r²SCAN+rVV10 run on AcIn2CsBr6 (R3) finished: electrons per atom (filled shells, Ac 5f) = 0.4, band centre from the valence band top (filled shells, Ac 5f) = -2.14 eV, electrons per atom (filled shells, Br 4p) = 5.4, band centre from the valence band top (filled shells, Br 4p) = -2.19 eV
DFT (r2SCAN) run on Mn2Pd6B (P4/mmm) finished: volume = 14 Å³ per atom
DFT (r2SCAN) run on AuAg6Pt (P4/mmm) finished: absorption of a small sphere in water (400 to 700 nm) = 31 μm²/μm³, absorption of a small sphere in water (700 to 1350 nm) = 2.4 μm²/μm³
DFT (r2SCAN) run on Gd3RbF10 (P6_3mc) finished: mean Bader basin volume (Rb) = 24.9 Å³, mean Bader basin volume (Gd) = 13.7 Å³, mean Bader basin volume (F) = 13.9 Å³
r²SCAN+rVV10 run on C12H12Cl3NO2 (P-1) finished: volume = 10 Å³ per atom
r²SCAN+rVV10 run on IrCs2Cl2F4 (I4/mmm) finished: energy above hull = 5 meV/atom, cohesive energy = 3.87 eV/atom, density = 5.06 g/cm³, formation energy with spin-orbit coupling = -2.182 eV/atom
DFT (r2SCAN) run on Hf3TiAl8 (R3m) finished: volume = 17 Å³ per atom
DFT (r2SCAN) run on MgHfIr2 (P4/mmm), 193Ir Mössbauer spectrum finished: isomer shift against Ir metal (Ir) = 0.47 mm/s
DFT (r2SCAN) run on HoNiP (P63/mmc) finished: absorption of a small sphere in water (400 to 700 nm) = 21 μm²/μm³, absorption of a small sphere in water (700 to 1350 nm) = 7.3 μm²/μm³
DFT (r2SCAN) run on PdIrLa2 (P2_1/m) finished: volume = 25 Å³ per atom
DFT (r2SCAN) run on Ga3Pd4La2Ca (P-4m2) finished: absorption of a small sphere in water (400 to 700 nm) = 23 μm²/μm³, absorption of a small sphere in water (700 to 1350 nm) = 6.7 μm²/μm³
hybrid DFT (HSE06) run on C16H14MnN8 (P2_1/c) finished: calculated least direct gap = 3.93 eV